DFT results

At the RPBE on rescaled r2SCAN geometries level, I trapped at a vacancy of Si in Ni3Si (Pm-3m) (I next to 12 Ni, including the vacancy's formation, I taken from I2 gas, removed Si referred to the pure element) (remark: not checked against measurements) shows a heat of solution without zero-point correction of 4.54 eV and a ZPE-corrected solution energy (ZPE from r2SCAN) of 4.56 eV.
At the r2SCAN on HSE06 geometries level, the Mn-vacancy pair (Mn(Ga)–V(N)) in GaN (charge 0, spin 5/2, about Cs symmetry, nucleus: Ga with 4 N at 1.91 to 1.95 Å, 3.16 Å from the atom with the most spin) (remark: the isotropic part lacks core polarization; in a test radical the isotropic part was over 25% off the all-electron value) shows an A_iso(⁶⁹Ga) of 11.5 MHz and an axial hyperfine coupling constant b of ⁶⁹Ga (with A∥ = a + 2b) of 0.69 MHz.
According to RPBE//r2SCAN+rVV10, the reaction AsH2C(CH3)3(g) → AsHC(CH3)3* + H* (dissociative adsorption; AsHC(CH3)3 goes to the Ge atom and H to the Sn atom) at the two atoms of one dimer (bare Ge and bare Sn) on clean Ge(001)-2×1 (2.56 nm² cell) (remark: not checked against measurements) has an adsorption energy before reaction (negative if bound) of -0.29 eV and a reaction energy from separated reactants to product of -0.23 eV.
According to LAK on r2SCAN geometries, a Zn atom (bonded to 4 O; 3.37 Å from the defect) at an O vacancy with one H 2.1 Å away (charge -1; as H on metal; the missing O was bonded to 1 Ga and 2 Zn; the metals nearest to the vacant site are Ga at 1.5 Å, Zn at 1.6 Å, Zn at 1.9 Å, Ga at 3.3 Å and Zn at 3.4 Å) in amorphous phase of In-Ga-Zn-O with 1:1:4 cation stoichiometry (remark: such values missed their lab check; a learned potential made the glass; it may ionize in a larger cell; metals trap two of the electrons, and in HSE06 such forms are almost never as stable as charge +1) has a C_Q(⁶⁷Zn) of 25.9 MHz.
According to rev-vdW-DF2, inward diffusion of O at the Si-terminated Mo3Si(110) surface (the most weakly bound atom of an adsorbed layer of 10.3 O atoms/nm² (7 per cell), with the others left on the surface, from its most stable site up to 2.15 Å deep to that 2.15 to 4.3 Å deep) (remark: not checked against measurements; metastable, as a structure with another adatom moved lies over 1 eV lower; not the effective barrier, as the route passes a lower minimum that would trap the atom) has an E_TS − E_IS without zero-point energy of 1.38 eV.
At the r2SCAN+rVV10 level, the band of the bend of OH bonded to two Hf (the highest in wavenumber of 6 such; one mode per cell) at the reacting site after the step O-H* + TaCl5 → O-TaCl4* + HCl on hydroxylated monoclinic HfO2(-111), with 2.3 terminal OH and 2.3 bridging OH per nm² (1.3 nm² cell) (remark: not checked against measurements; the product may have lower forms) shows an I_IR per cell (E ⊥ surface) of 1.3 km/mol.
According to hybrid DFT (HSE06), an O vacancy with added 2 F near the interface of SiO2 on relaxed Si0.5Ge0.5(001) (0.0 Å into the amorphous SiO2 from interface 1) (remark: one site in one model; shallow levels aren't counted) has an equilibrium defect charge state across the full band gap of Si₀.₅Ge₀.₅ of 0.00 e.
According to HSE06 on r2SCAN geometries, an O atom (bonded to 1 In and 2 Zn; 3.39 Å from the defect) at an O vacancy (charge 0; the missing O was bonded to 1 In and 2 Zn; nearest metals Zn at 1.6 Å, Zn at 1.6 Å, In at 2.1 Å, Zn at 2.8 Å and In at 3.0 Å) in amorphous phase of In-Ga-Zn-O with 1:1:2 cation stoichiometry (remark: such values missed their lab check; a learned potential made the glass) has an electric quadrupole coupling constant C_Q of the O-17 nucleus of 5.12 MHz.
At the harmonic transition-state theory on RPBE//rev-vdW-DF2 level, the reaction Ir(MeCp)(cod)* → Ir(MeCp)* + cod* on Ir(111) precovered with 3.7 NH per nm² (1.61 nm² cell, cod: 1,5-cyclooctadiene) (remark: the layer has a lower arrangement that the search missed; the layer rearranges into a higher form than its reference, and a lower one may exist; the search may have missed a lower arrangement of the layer; the path may rise further; only an estimate, as no saddle converged; may be too fast, as any rise to the separated fragments isn't counted) shows a log10 of the reactive sticking coefficient at 300 °C, neglecting site blocking by the layer of -29.3.
According to RPBE//rev-vdW-DF2, the reaction CHCCHC* → CCHCC* + H* on Si-terminated HfSi(210) (axes b < c < a) has a transition-state energy relative to the adsorbed reactant of 1.39 eV.
According to ωB97M-V/SMD//B3LYP-D4, oxidation of Si(OSiH₃)₂(SiH₃)-H at its Si-H bond by H₂SO₅ in aqueous solution (Si native oxide cluster model) (3 further explicit waters, etchant at 1 mol/L, its parts already together, multistep oxidation) (remark: this method missed its lab check) has a gas-phase ΔE_el part of the activation Gibbs energy at 25 °C of 42.4 kJ mol⁻¹, a continuum solvation contribution to the Gibbs energy of activation at 25 °C of 20.3 kJ mol⁻¹, a zero-point component ΔE_ZPE of the Gibbs activation energy at 25 °C of -2.4 kJ mol⁻¹, a thermal enthalpy part of the Gibbs energy barrier at 25 °C of -2.6 kJ mol⁻¹ and an entropic contribution (−TΔS‡) to the Gibbs free energy of activation at 25 °C of 62.4 kJ mol⁻¹.
According to r2SCAN-D4/SMD//B3LYP-D4, H₂O₂-mediated Sc–O bond scission in the Sc₂O₃ model cluster Sc(OH)₂(H₂O)-OSc(OH)₂(H₂O) in water without cleavage of the etchant's O–O bond (3 further explicit waters, etchant at 1 mol/L, a path on which the metal first binds the new group) (remark: this method missed its lab check; includes the metal's uptake of water; the metal may hold too few waters; forms with a further bridge, which can be much lower, were left out) has a relative Gibbs energy of the pre-reactive complex (25 °C, separated reactants as zero) of -74.7 kJ mol⁻¹, a ΔG of TS1 for Sc-O bond formation at 25 °C with respect to the separate reactants of -58.8 kJ mol⁻¹, a Gibbs energy change at 25 °C from the separated reactants to the first intermediate (bond uncleaved, metal bearing a new group other than water) of -77.3 kJ mol⁻¹, a ΔG(IM2) relative to isolated reactants (bond unbroken, new metal-bound group other than H₂O, T = 25 °C) of -93.5 kJ mol⁻¹, a TS3 free energy vs. free reactants (Sc-O bond rupture, 25 °C) of -60.3 kJ mol⁻¹ and a Gibbs free energy change from the separated reactants to the product complex at 25 °C of -75.0 kJ mol⁻¹.
At the B3LYP-D4/C-PCM level, the second transition state in the aqueous cleavage of the Si-O bond of Si(OSiH3)3-OH (a cluster model of SiO2) by water (helped by acetic acid) (3 further explicit waters, etchant at 1 mol/L, associative path; at this point: Si-O breaks and 2 H transfers) shows a distance between the central Si and the leaving O of 1.848 Å and an imaginary-mode frequency ν_i (magnitude) of 626 cm^-1.
According to DFT-PBEsol, Cr on Ga's site in zinc-blende GaP (F-43m) (charge -1, 4 unpaired electrons) (remark: rough, as its electronic state depends on the k-points) has a distance between Cr and its 3 nearest P neighbours of 2.33 Å and a distance between Cr and its 4th closest P neighbour of 2.35 Å.
At the PBEsol (partly with r2SCAN force constants) + T-matrix and Boltzmann transport level, the Ni interstitial in bixbyite In₂O₃ (Ia3̄, no. 206) (charge +2, 2 unpaired electrons, no free-carrier scattering, 1e20 defects/cm³) (remark: the same calculation in r2SCAN missed its lab check on dopants that give free carriers; the defect's scattering is probably a little low; leaves out scattering by the defect's spin or reorientation) shows a κ_ph at room temperature for a 20 nm phonon-boundary scattering length of 3.10 W/(m K), a κ_ph at room temperature for a 100 nm phonon-boundary scattering length of 4.94 W/(m K) and a κ_ph at room temperature for a 1000 nm phonon-boundary scattering length of 8.24 W/(m K).
At the r2SCAN+rVV10 with HSE06 band edges level, a Pb-for-Ga substitution in ordered Ga₀.₅Al₀.₅Sb (P4̄m2, no. 115) (an ordered alloy, with the pure elements as reservoirs) (remark: not checked against measurements) shows a formation energy with the Fermi level at midgap of 1.13 eV and a preferred defect charge q with the electron chemical potential at mid-gap of 1 e.